First-principles data

Calculations on Pb$_{4}$GeSe$_{3}$Te$_{2}$ (No. 166) with PET-OMat-S (machine-learned potential) yield a wavenumber of the lowest-lying optical phonon at the Brillouin zone centre (negative if imaginary) of -75.29 cm^-1.
With r2SCAN, we obtain for Ta$_{2}$NbRu$_{3}$ (No. 123) (external pressure of 5 GPa) a calculated bandgap of 0.00 eV.